{"formula": "tantalum titanium carbide (TaTiC2)", "sg": "P-6m2", "xc": "SOGGA", "cell volume per atom [A^3/atom]": 10.6}
{"formula": "NiB2", "sg": "P63/mmc", "xc": "rVV10", "cell volume per atom [A^3/atom]": 8.2}
{"formula": "GeP2", "sg": "Pa-3", "xc": "hybrid DFT (HSE06)", "cell volume per atom [A^3/atom]": 17.3}
{"formula": "Ti2Al3", "sg": "P4/m", "xc": "DFT (PBEsol)", "cell volume per atom [A^3/atom]": 15.7}